DFT results

formula	space group	case	method	remark	ΔE_sub [eV]
carborundum	P3m1	Sb on the Si site (Sb_Si) (site 3 of 5), substituted fraction x = 1/20	GGA-PBE	-	4.40
rock-salt cadmium monoxide	-	Li on the Cd site (Li_Cd), substituted fraction x = 1/16	r²SCAN	-	0.14
B1 lead monosulfide	-	Cl on the S site (Cl_S), substituted fraction x = 1/16	GGA-PBE	-	-0.21
W₂S₃Se	P3m1	As on the S site (As_S) (site 3 of 3), substituted fraction x = 1/12	r²SCAN+D3(BJ)-ATM	-	2.12
lanthanum strontium aluminate	I4mm	Pb on the Al site (Pb_Al), substituted fraction x = 1/5	RPBE	doubtful: it includes the strain energy of another functional's geometry	8.55
Cd5S4Se	Cm	Mn substituting for Cd (site 3 of 5), 1 in 15	GGA-PBEsol	-	0.43
PdPb2	I4/mcm	Sn substituting for Pb, 1 in 16	GGA-PBE	-	-0.21
monoclinic NbTe2	C2/m	In substituting for Nb (site 1 of 2), 1 in 9	r²SCAN+D3(BJ)	-	2.38
Zn₂MgTe₃	Imm2	In on the Zn site (In_Zn), substituted fraction x = 1/10	AM05	doubtful: it includes the strain energy of another functional's geometry	1.04
Al₂CTe	R3m	Cd on the Al site (Cd_Al) (4-fold site), substituted fraction x = 1/32	GGA-PBEsol	-	1.19
GeSiO₄	I4̄	Sb on the Si site (Sb_Si), substituted fraction x = 1/5	PET-OMat-S (machine-learned potential)	-	5.90
tetragonal silver gallium disulfide	-	Mg on the Ag site (Mg_Ag), substituted fraction x = 1/8	LDA	-	-1.12